Simulation summary

LDA run on SbS2 [C2/m], -1.5% biaxial strain in the (001) plane finished: hole conductivity effective mass (directional harmonic mean) = 0.336 m_0
MS0 run on TaIr₃O₈ [R3̄, rhombohedral] (remark: doubtful: it includes the strain energy of another functional's geometry) finished: ΔE_f = -1.2 eV per atom